First-principles data

In6MoO12 in R-3, O vacancy, site 18f at 0.02 0.18 0.88 / r2SCAN with HSE06 band edges (remark: further charges may be stable) / number of unpaired electrons in the +2 charge state: 0.00 / number of unpaired electrons in the +1 charge state: 1